DFT results

## Mn2Rh4AlSi [P4/mmm]
SOGGA results
remark: doubtful: it includes the strain energy of another functional's geometry
energy of mixing from MnRh2Al and MnRh2Si in the Fm-3m structure: -28.70 meV/atom